D022 TiAl3 (I4/mmm), interstitial Au; r2SCAN (remark: with the framework broken); binding energy of an extra gold atom to the host lattice -1.30 eV
η-Ta2N3(100) (Pnma, orthorhombic); PBEsol; work function Φ 4.98 eV
perovskite KMgF3 (Pm-3m, cubic); r2SCAN; ρ_calc 3.17 g/cm^3; E_compound − E_competing phases -24 meV atom⁻¹; atomization energy per atom 4.62 eV per atom; vs experiment: density 3.15 g/cm³ (perovskite)
NbAsTe (Immm); r2SCAN; bulk modulus 96 GPa
spinel Sn3N4 (Fd-3m); r²SCAN+rVV10; V/N 13.1 Å3/atom
LaCu4Zn8 (I4/mmm, tetragonal), H interstitial; r2SCAN; binding energy of an extra hydrogen atom to the host lattice -0.03 eV; ΔV_rel(H_i) 2.0 Å³; net spin moment change of the simulation cell after inserting one hydrogen atom 0.00 Bohr magnetons
Nb3C (Pmmn, orthorhombic), Ta at infinite dilution; r2SCAN; solution enthalpy ΔH_sol of tantalum -0.10 eV; solution energy of Ta referenced to its chemical potential at saturation 0.06 eV; Ta impurity relaxation volume Ω_rel -0.1 Å³
Hg3In2Se6 (C2); HSEsol; theoretical Eg (direct) 0.94 eV; ρ_calc 7.04 g/cm^3; E_compound − E_competing phases 2 meV atom⁻¹